Simulation summary

C12H21BrO3 [P-1] by r²SCAN+rVV10 shifted to the HSE06 gap -> direct optical absorption onset E_onset at 1 μm⁻¹ 6.11 eV, calculated onset–gap separation (E_onset − E_gap) 0.19 eV, direct optical absorption onset E_onset at 10 μm⁻¹ 7.31 eV, direct absorption coefficient at 589 nm 0.00 per μm, ideal solar cell efficiency η (thickness L = 0.5 μm, direct absorption) 0.0 %
C10H13NO4 [P-1] by r²SCAN+rVV10 shifted to the HSE06 gap -> direct optical absorption onset E_onset at 1 μm⁻¹ 3.86 eV, calculated onset–gap separation (E_onset − E_gap) 0.20 eV, direct optical absorption onset E_onset at 10 μm⁻¹ 4.74 eV, direct absorption coefficient at 589 nm 0.00 per μm, ideal solar cell efficiency η (thickness L = 0.5 μm, direct absorption) 0.2 %
Na3CrCO7P [P21/m] by r²SCAN+U shifted to the HSE06 gap -> direct optical absorption onset E_onset at 1 μm⁻¹ 4.90 eV, calculated onset–gap separation (E_onset − E_gap) 1.07 eV, direct optical absorption onset E_onset at 10 μm⁻¹ 6.72 eV, direct absorption coefficient at 589 nm 0.00 per μm, ideal solar cell efficiency η (thickness L = 0.5 μm, direct absorption) 0.0 %
K2Hg(SeO3)2 [R-3m] by r²SCAN shifted to the HSE06 gap -> direct optical absorption onset E_onset at 1 μm⁻¹ 4.25 eV, calculated onset–gap separation (E_onset − E_gap) 0.60 eV, direct optical absorption onset E_onset at 10 μm⁻¹ 5.00 eV, direct absorption coefficient at 589 nm 0.00 per μm, ideal solar cell efficiency η (thickness L = 0.5 μm, direct absorption) 0.0 %
TaPbCsO4 [P21/m] by r²SCAN+rVV10 shifted to the HSE06 gap -> direct optical absorption onset E_onset at 1 μm⁻¹ 4.39 eV, calculated onset–gap separation (E_onset − E_gap) 0.14 eV, direct optical absorption onset E_onset at 10 μm⁻¹ 5.05 eV, direct absorption coefficient at 589 nm 0.00 per μm, ideal solar cell efficiency η (thickness L = 0.5 μm, direct absorption) 0.0 %
ZnCuCsS2 [Cmme] by r²SCAN+rVV10 shifted to the HSE06 gap -> direct optical absorption onset E_onset at 1 μm⁻¹ 3.48 eV, calculated onset–gap separation (E_onset − E_gap) 0.29 eV, direct optical absorption onset E_onset at 10 μm⁻¹ 4.20 eV, direct absorption coefficient at 589 nm 0.00 per μm, ideal solar cell efficiency η (thickness L = 0.5 μm, direct absorption) 1.6 %
Fe2ZrO5 [Cmcm] by r²SCAN+U shifted to the HSE06 gap -> direct optical absorption onset E_onset at 1 μm⁻¹ 3.74 eV, calculated onset–gap separation (E_onset − E_gap) 0.06 eV, direct optical absorption onset E_onset at 10 μm⁻¹ 3.97 eV, direct absorption coefficient at 589 nm 0.00 per μm, ideal solar cell efficiency η (thickness L = 0.5 μm, direct absorption) 0.4 %
Fr2SeO3 [P-3m1] by r²SCAN+rVV10 shifted to the HSE06 gap -> direct optical absorption onset E_onset at 1 μm⁻¹ 5.44 eV, calculated onset–gap separation (E_onset − E_gap) 0.10 eV, direct optical absorption onset E_onset at 10 μm⁻¹ 5.54 eV, direct absorption coefficient at 589 nm 0.00 per μm, ideal solar cell efficiency η (thickness L = 0.5 μm, direct absorption) 0.0 %